First-principles data

r²SCAN predicts that CuNa<sub>4</sub>Pu<sub>3</sub>S<sub>8</sub> (R-3m) has an average volume per atom of 22.2 Å³ per atom.
r²SCAN gives LiTe<sub>2</sub>V (C2/m) a V 3d PDOS at E<sub>F</sub> (states/eV/V atom) of 0.56, a Te 5s PDOS at E<sub>F</sub> (states/eV/Te atom) of 0.002 and a Te 5p PDOS at E<sub>F</sub> (states/eV/Te atom) of 0.32.
r²SCAN gives ZrTiCS (P-6m2) a Zr 4d PDOS at E<sub>F</sub> (states/eV/Zr atom) of 0.28, a Ti 3d PDOS at E<sub>F</sub> (states/eV/Ti atom) of 0.50, a C 2p PDOS at E<sub>F</sub> (states/eV/C atom) of 0.027 and a S 3p PDOS at E<sub>F</sub> (states/eV/S atom) of 0.030.
r²SCAN with spin–orbit coupling gives Cl<sub>4</sub>F<sub>2</sub>K<sub>2</sub>Os (I4/mmm) (remark: may be wrong, to judge by measurements) a magnetic anisotropy constant K of -53.2 MJ/m³ and an anisotropy energy E<sub>ani</sub> of -67 meV per magnetic atom.
r²SCAN+rVV10 gives MgZn<sub>2</sub>Br<sub>6</sub>·6H<sub>2</sub>O (Immm) a m<sub>e</sub>* of 0.40 m_e.
r²SCAN predicts that Ag<sub>2</sub>NpS<sub>6</sub>Sc<sub>2</sub> (C2/m) has an average QTAIM atomic volume of Ag of 19.5 Å³, an average QTAIM atomic volume of Sc of 10.2 Å³, an average QTAIM atomic volume of Np of 18.4 Å³ and an average QTAIM atomic volume of S of 27.7 Å³.
r²SCAN predicts that Ba<sub>4</sub>LaO<sub>12</sub>Sn<sub>3</sub> (Im-3m) has an elastic modulus c<sub>11</sub> of 254 GPa, an elastic modulus c<sub>12</sub> of 73.8 GPa and an elastic modulus c<sub>44</sub> of 57.8 GPa.
r²SCAN gives ordered NiGe<sub>0.125</sub>Si<sub>0.875</sub> (P-1) an average volume per atom of 12.1 Å³ per atom.
HSE06 predicts that C<sub>16</sub>H<sub>14</sub>N<sub>4</sub>S<sub>2</sub> (Pc) has a computed energy gap of 3.94 eV.
r²SCAN gives Sr5In4Ga (P4/mmm) an ε<sub>2</sub>^inter(0.5 eV) of 22, an ε<sub>2</sub>^inter(0.75 eV) of 15, an ε<sub>2</sub>^inter(1 eV) of 13, an ε<sub>2</sub>^inter(1.25 eV) of 19, an ε<sub>2</sub>^inter(1.5 eV) of 17 and an ε<sub>2</sub>^inter(2 eV) of 8.3.
r²SCAN predicts that GaPt<sub>2</sub>Rh (Fmmm) has an unscreened plasma energy of the conduction electrons of 3.52 eV, a lowest principal unscreened plasma frequency of 3.26 eV, a position of the lowest plasmon resonance of 22.06 eV, a solar absorptance α<sub>s</sub> (opaque) of 36 %, a visible light transmittance of a 10 nm film of 14 % and an energy width ΔE of the hyperbolic window of 0.00 eV.
r²SCAN predicts that Ag<sub>3</sub>Ca<sub>2</sub>Ga<sub>4</sub>Mg (P-4m2) has a lightness (L*) of 86, a colour parameter a* of 6, a CIE b* of 17 and a C* of 18.